Computed values

Calculations on Al$_\text{Y}$ in cubic Y$_{2}$O$_{3}$ (charge +2, spin 1, on the Y site with 6 O at a mean 2.28 Å, about C2 symmetry, nucleus: Y with 6 O at 2.21 to 2.37 Å, 2.32 Å from the atom with the most spin, mean of 2 alike) with PBEsol on HSE06 geometries yield a local spin population from Voronoi analysis of -0.006 electrons. With PBEsol on HSE06 geometries, we obtain for the Y$_\text{Al}$-H$_\text{i}$ associate in α-Al$_{2}$O$_{3}$ in R-3c (charge 0, spin 1/2, about C1 symmetry, nucleus: Y with 6 O at 2.06 to 2.29 Å, part of the defect, 2.78 Å from the atom with the most spin) (remark: this charge is never the stable one) a local spin population from Voronoi analysis of -0.002 electrons. With r2SCAN on HSE06 geometries, we obtain for Be$_\text{C}$ in C in Fd-3m (charge -1, spin 1/2, about C3v symmetry, nucleus: C with 4 C at 1.50 to 1.55 Å, 1.5 Å from the atom with the most spin, mean of 3 alike) a local spin population from Voronoi analysis of 0.005 electrons. Calculations on O on P's site next to interstitial H in zinc-blende InP in F-43m (charge +1, spin 1/2, about C3v symmetry, nucleus: In with 4 P at 2.55 to 2.56 Å, 6.19 Å from the atom with the most spin, mean of 3 alike) with DD-PBE0 on HSE06 geometries (remark: this charge is never the stable one) yield a local spin population from Voronoi analysis of 0.015 electrons. With DFT-HSE06, we obtain for Cr on Si's site in 3C-SiC in F-43m (3C polytype, charge 0, spin 1, about Td symmetry, nucleus: Si with 4 C at 1.89 Å, 4.36 Å from the atom with the most spin, mean of 6 alike) a local spin population from Voronoi analysis of 0.000 electrons. Calculations on Ba on Hf's site next to F on O's site in monoclinic HfO2 in P21/c (charge 0, spin 1/2, on the O site with 3 Hf at a mean 2.08 Å, about C1 symmetry, nucleus: F with 2 Hf at 2.06 to 2.19 Å and 1 Ba at 2.40 Å, part of the defect, 4.95 Å from the atom with the most spin) with PBEsol on HSE06 geometries (remark: this charge is never the stable one) yield a local spin population from Voronoi analysis of 0.000 electrons. Calculations on Cu$_\text{Ge}$ in diamond-cubic Ge in Fd-3m (at the measured lattice, charge -2, spin 1/2, about Cs symmetry, nucleus: Ge with 4 Ge at 2.45 Å, 4.09 Å from the atom with the most spin, mean of 3 alike) with DD-PBE0 on HSE06 geometries (remark: probably depends on the cell's size; sensitive to the k-mesh) yield a local spin population from Voronoi analysis of 0.018 electrons. Calculations on the Al$_\text{Si}$-N$_\text{O}$ associate in HfSiO$_{4}$ in I4$_{1}$/amd (charge +1, spin 1/2, about C1 symmetry, nucleus: Si with 4 O at 1.60 to 1.75 Å, 2.55 Å from the atom with the most spin) with DD-PBE0 on HSE06 geometries (remark: this charge is never the stable one) yield a local spin population from Voronoi analysis of 0.009 electrons. Calculations on the Hf$_\text{Al}$-Ti$_\text{Al}$ associate in wurtzite AlN in P6$_{3}$mc (charge 0, spin 1, about C1 symmetry, nucleus: Hf with 4 N at 2.02 to 2.09 Å, part of the defect, 2.91 Å from the atom with the most spin) with r2SCAN on HSE06 geometries yield a local spin population from Voronoi analysis of 0.277 electrons. Calculations on the Y$_\text{Zr}$-V$_\text{O}$ associate in ordered Hf$_{0.5}$Zr$_{0.5}$O$_{2}$ in Pc (polar orthorhombic phase, Hf and Zr in alternate (001) planes, charge +2, spin 1/2, on the O site with 1 Hf and 2 Zr at a mean 2.11 Å, about C1 symmetry, nucleus: Y with 7 O at 2.18 to 2.79 Å, part of the defect, 2.35 Å from the atom with the most spin) with DFT-HSE06 yield a local spin population from Voronoi analysis of -0.001 electrons, a net p-electron spin within the atom's projector augmented-wave sphere of 0.001 electrons, a N$_{d}$↑ − N$_{d}$↓ in the atom's PAW sphere of -0.002 electrons and a f-orbital spin population in the atom's PAW sphere of 0.001 electrons. Calculations on vanadium (V, which isn't a vacancy) on Zr's site in monoclinic ZrO2 in P21/c (charge -2, spin 3/2, about C1 symmetry, nucleus: V with 6 O at 2.05 to 2.30 Å, part of the defect and with the most spin) with DFT-HSE06 yield a local spin population from Voronoi analysis of 2.689 electrons, a s-projected spin magnetization within the atom's PAW sphere of 0.013 electrons, a net p-electron spin within the atom's projector augmented-wave sphere of 0.014 electrons and a N$_{d}$↑ − N$_{d}$↓ in the atom's PAW sphere of 2.599 electrons. Calculations on Ti$_\text{i}$ in zincblende GaAs in F-43m (charge +1, spin 3/2, about Td symmetry, nucleus: Ga with 4 As at 2.45 to 2.46 Å, 6.21 Å from the atom with the most spin, mean of 12 alike) with r2SCAN on HSE06 geometries yield a local spin population from Voronoi analysis of 0.002 electrons.